| Formula | Symmetry | System | Method | Remark | Result |
|---|---|---|---|---|---|
| IrSiTi | Pnma, no. 62 | - | SevenNet-l3i5 (machine-learned potential) | - | heat of formation -1.0 eV/atom |
| Bi3O2Sr7 | I4/mmm, no. 139 | - | r2SCAN+D4 | doubtful | mean density of states in a window of roughly ±0.4 eV centred on E_F 0.423 states/eV per atom |
| Ba2Mg3Al | R-3m | neutral Mg vacancy, 24-atom cell | MS1 | - | mean density of states in a window of roughly ±0.4 eV centred on E_F 0.776 states/eV per atom |
| GaIn2Sr4(10-11) surface | R-3m, no. 166 | 4.8 Å film | PET-MAD-S 1.6 (machine-learned potential) | - | surface energy γ 0.6 J/m^2 |
| Ag2AlY4Zn(10-10) surface | R-3m, no. 166 | 7.3 Å film | DFT-PBEsol | - | work function Φ 3.3 eV |
| BiGaPd2Ti2 | I-42d, no. 122 | - | PBEsol+DMFT | - | largest persistent d-electron local moment in the paramagnet 0.023 Bohr magnetons; largest instantaneous d-shell moment m_inst 1.637 Bohr magnetons |
| Li4SeO5 | C2/c | V substituting for Se, 1 in 4 | DD-RSH-CAM | - | computed HOMO-LUMO energy gap ΔE_HL 4.540 eV; net spin magnetic moment per cell 1 Bohr magnetons; maximum atom-resolved spin moment 0.702 Bohr magnetons |
| LaSiZn3(100) surface | I4mm, no. 107 | 8.3 Å film | DFT-PBEsol | - | computed bandgap 0.0 eV |
| Al6Sr5 | P-6m2, no. 187 | La_Sr (14-fold site), 1 in 20 | r2SCAN+SOC | - | ΔE_sub -0.6 eV |
| GaRhZn2 | P21/m, no. 11 | - | DFT-PBEsol | without LO-TO splitting | highest-frequency Γ mode without LO–TO splitting 264 1/cm |
| HfTaSb2 | P21 | - | DFT-HSE06 | - | bulk modulus 141 GPa |
| CaCu3S3 | R-3, no. 148 | - | HISS | - | mean density of states in a window of roughly ±0.4 eV centred on E_F 0.445 states/eV per atom |
| LaSm3N4 | Pm-3m | - | r2SCAN+SOC | - | maximum atom-resolved spin moment 4.971 Bohr magnetons; highest atom-resolved orbital moment m_L in absolute value 0.838 Bohr magnetons |
| Ni2In3 | P-3m1 | V substituting for Ni, 1 in 12 | SevenNet-0 (machine-learned potential) | - | ΔE_sub 1.2 eV |
| Al3Cu3Pt | R3m, no. 160 | Pt_Al (q = 0) (next to 6 Al and 6 Cu), 28-atom cell, from the pure elements | DFT-HSE06 | doubtful: it includes the strain energy of another functional's geometry | formation energy E_f -1.4 eV |
| ordered Sr0.5Ca1.5Zn(110) surface | P4mm, no. 99 | 7.9 Å film | DFT-r2SCAN | doubtful | mean density of states in a window of roughly ±0.2 eV centred on E_F 0.876 states/eV per atom |
| AlMoTi2(110) surface | P4/mmm, no. 123 | 11.4 Å film | DFT-HSE06 | - | mean density of states in a window of roughly ±0.2 eV centred on E_F 0.659 states/eV per atom |
| diniobium trioxide | C2/c, no. 15 | - | SevenNet-l3i5 (machine-learned potential) | - | volume per atom 12 Å³/atom |
| Ag3F7Hf | Cm, no. 8 | - | DFT-r2SCAN | - | average high-frequency dielectric constant 2.912; long-wavelength index of refraction (isotropic average) 1.706 |
| Fe3Si | Fm-3m | W substituting for Fe (next to 4 Fe and 4 Si), 1 in 24 | DFT-PBEsol | - | mean density of states in a window of roughly ±0.4 eV centred on E_F 0.855 states/eV per atom; spin polarisation in the vicinity of the Fermi level 15.68 %; net spin magnetic moment per cell 34.79 Bohr magnetons; maximum atom-resolved spin moment 2.496 Bohr magnetons |
| Co4FeZr | F-43m, no. 216 | - | DFT-HSE06 | - | mean density of states in a window of roughly ±0.4 eV centred on E_F 0.403 states/eV per atom; spin polarisation in the vicinity of the Fermi level -10.36 %; maximum atom-resolved spin moment 3.321 Bohr magnetons |
| As5B4In2Sb | Cm, no. 8 | - | BEEF-vdW | doubtful: it includes the strain energy of another functional's geometry | heat of formation 0.2 eV/atom |
| Ir5V3 | Amm2, no. 38 | Ag_Ir (site 2 of 3), 1 in 20 | r2SCAN+SOC | - | mean density of states in a window of roughly ±0.4 eV centred on E_F 0.781 states/eV per atom |
| HfRhPtAl | I-4m2 | Ga substituting for Al, 1 in 8 | PBEsol+DMFT | - | largest persistent d-electron local moment in the paramagnet 0.051 Bohr magnetons; largest instantaneous d-shell moment m_inst 1.191 Bohr magnetons |